## Ta3WCu4Al4 [Cm], Ti substituting for Ta (next to 7 Al, 5 Cu, 1 Ta and 3 W), 1 in 9
r²SCAN+SOC results
density of electronic states g(E) within roughly 0.4 eV on either side of the Fermi level: 0.439 states/eV per atom

## tetragonal Mg2Pd [#140], (101) slab, t_film = 6.3 Å
DFT (r2SCAN) results
remark: doubtful
density of electronic states g(E) within roughly 0.2 eV on either side of the Fermi level: 0.389 states/eV per atom

## ScAlO3 perovskite [Pnma], H substituting for O (site 1 of 2), 1 in 24
SOGGA11 results
total magnetic moment per cell: 0.999 Bohr magnetons
largest local magnetic moment (spin contribution): 0.450 Bohr magnetons

## monoclinic CsLiCd3O4 [#8], (010) slab, t_film = 7.5 Å
DFT-PBEsol results
CBM depth below vacuum: 3.5 eV